First-principles data

Nb2FeCa2O8 [C2/c] by r²SCAN+U → average net Bader charge per Ca atom 1.58 e, average net Bader charge per Fe atom 1.53 e, average net Bader charge per Nb atom 2.81 e, average net Bader charge per O atom -1.29 e